Simulation summary

Compound & Space group & Case & Theory & Remark & Calculated band gap [eV] \\
\hline
AlScCu₂O₄ & C2/m, monoclinic & uniaxially strained by +1% along [010] & r2SCAN & - & 2.30 \\
BiSbSeTe₂ & - & atomically thin sheet & PBEsol & - & 0.68 \\
SbNiS₃ & C2/m, monoclinic & under 3 GPa pressure & rVV10 & - & 0.00 \\
In6BP5As2 & I4mm & - & r2SCAN & - & 0.00 \\
NbMo₂N₃ & P6̄, hexagonal & - & revTPSS & - & 0.00 \\
potassium tritelluride & Pnma, orthorhombic & biaxially strained by +0.75% in the (001) plane & PBEsol & doubtful: the k-points may have missed a band edge, or a crossing of bands & 0.67 \\
Al₂NAs & P4̄m2, tetragonal & - & PBEsol & - & 0.00 \\
Nb₃SrO₆ & R3m, rhombohedral & - & PBE & - & 0.00 \\